Simulation summary

| crystal | theory | remark | energy relative to bulk Cu (at the transition state for passing through) [eV] |
|---|---|---|---|
| single Cu atom on freestanding monolayer 1H-WSe2 with a V_W defect | r2SCAN+rVV10 | this method missed its lab check | -0.86 |